First-principles data

## chlorinated monoclinic HfO2(-111) surface at a Cl coverage of 9.2 nm⁻², reaction Hf(HCOO)3* + Cl* → Hf vacancy + HfCl(HCOO)3(g) at a top Hf atom (originally bonded to 4 O and 3 Cl), surface area of 1.31 nm² per cell
r2SCAN+rVV10 results
remark: not checked against measurements; includes the strain of a crowded layer; may include a rearrangement of the surface
desorption energy of the etch product: 3.31 eV

## HfF4(100) with one added HfF4 unit, reaction Hf(hfac)3* + F* → HfF(hfac)3(g) at the added Hf atom (originally bonded to 6 F), 1.52 nm² cell
HSE06-D3(BJ)//r2SCAN+rVV10 results
remark: not checked against measurements; a state may be metastable; crowded by its periodic images
desorption energy of the etch product: 1.76 eV

## amorphous Al2O3 with 7.2 F per nm², reaction Al(py)* + 3 F* → Al vacancy + AlF3(py)(g) (py = pyridine) at a top Al atom (originally bonded to 2 O and 2 F), 1.11 nm² cell
rev-vdW-DF2//r2SCAN+rVV10 results
remark: not checked against measurements; one patch of a glass that a learned potential made; the surface is metastable, as it has a lower form
desorption energy of the etch product: 2.71 eV

## F-terminated β-Ga2O3(010) (11.6 F/nm²), reaction Ga(OiPr)3* → Ga vacancy + Ga(OiPr)3(g) at a top Ga atom (originally bonded to 3 F and 2 O), surface area of 1.37 nm² per cell
rev-vdW-DF2//r2SCAN+rVV10 results
remark: not checked against measurements; a state may be metastable; the surface is metastable, as it has a lower form
desorption energy of the etch product: 4.65 eV